{"compound": "C₃Si₅", "space_group": "R3m", "system": "(112̄0) facet, slab thickness = 7.9 Å", "method": "MEAM (force field)", "surface energy [J/m²]": 1.7}
{"compound": "rhombohedral NiS", "system": "(112̄0) facet, slab thickness = 9.4 Å", "method": "DFT-PBEsol", "surface energy [J/m²]": 0.8}